Simulation summary

With r2SCAN+U, we obtain for Ce3(BO3)2Cl3 in P63/m a magnetic moment per atom of 0.21 Bohr magnetons per atom.
Calculations on spinel Cu2GeO4 in I41/amd with r²SCAN yield a magnetic moment per atom of 0.00 Bohr magnetons per atom.
With r2SCAN+rVV10, we obtain for CrCuP₂Se₆ in C2, monoclinic a magnetic moment per atom of 0.30 Bohr magnetons per atom.
With r2SCAN+U, we obtain for Ni₂BiSr₅O₁₀ in I4/mmm, tetragonal a magnetic moment per atom of 0.06 Bohr magnetons per atom.